KNaPRb in P63mc by DFT (LDA) -> bulk modulus B 20 GPa
BiGeLiS3 in P3m1 by DFT-r2SCAN -> bulk modulus B 44 GPa
CoMnNi2Pt2 in P2/m by DFT-PBEsol -> bulk modulus B 207 GPa
MnPt7Si2 in I4/mmm by PET-OMat-S (machine-learned potential) -> bulk modulus B 199 GPa